Calculated properties

Calculations on Si2Cl6 adsorbed on a full inhibitor layer of aniline (bound by aniline → C6H6N* + ½ H2; 2.7 per nm²), less one molecule per cell, on clean tungsten (110) surface (in-plane cell area 1.48 nm²) with r²SCAN+rVV10 yield a shortest distance from the molecule's Cl to the surface's W of 3.16 Å, a height of the precursor's Si above the undisturbed layer's top heavy atom of 2.0 Å and a net Bader charge of the adsorbed molecule of -0.13 e.